Q: What does RPBE//rev-vdW-DF2 give for the reaction RuO(tmm)* → Ru(tmm)* + O* on Ru(10-15) (tmm: trimethylenemethane)?
A: The Ea from the adsorbed reactant is 0.71 eV.

Q: What does r2SCAN+rVV10//rev-vdW-DF2 give for MoO(C2H5)F3* → MoOF3* + C2H5* on Mo(110) (remark: the same calculation in rev-vdW-DF2 missed its lab check)?
A: The Ea from the adsorbed reactant is 0.52 eV.

Q: What does rev-vdW-DF2 give for the reaction Ir(acac)(CO)2* → Ir(CO)2* + acac* on Ir(111) precovered with 1.2 acac per nm² (1.61 nm² cell, acac: acetylacetonate) (remark: this method missed its lab check on clean surfaces' barriers; the saddle has no imaginary mode on a rigid slab; DFT didn't follow the whole path)?
A: The Ea from the adsorbed reactant is 1.02 eV, the apparent activation energy relative to the gas-phase reactant is -1.73 eV and the change in transition-state energy from the clean surface, with both energies relative to the gas is 0.10 eV.

Task: estimate the RPBE//rev-vdW-DF2 result for SiClF2* → SiF2* + Cl* on the Si-terminated tetragonal MoSi2(112) surface (remark: the saddle has no imaginary mode on a rigid slab).
Answer: Ea from the adsorbed reactant 0.48 eV